* amorphous SiO2 with 4.1 OH per nm², reaction (O)2Sn(NMe2)2* + H2O → (O)2Sn(NMe2)(OH)* + HNMe2 (co-reactant's ligand exchange; following O-H* + Sn(NMe2)4 → O-Sn(NMe2)3* + HNMe2 and then O-H* + O-Sn(NMe2)3* → (O)2Sn(NMe2)2* + HNMe2; the grafted Sn is bonded to two O of the surface), 1.45 nm² cell: HSE06-D3(BJ)//r2SCAN+rVV10 (remark: r2SCAN+rVV10 missed its lab check on barriers; one patch of a glass that a learned potential made) energy barrier relative to the adsorbed reactants 0.50 eV, transition-state energy relative to the separated reactants -0.15 eV, Ea,rev (from adsorbed products) 1.28 eV, effective activation barrier E_eff (maximum height of any state above any preceding state, desorption included) 1.43 eV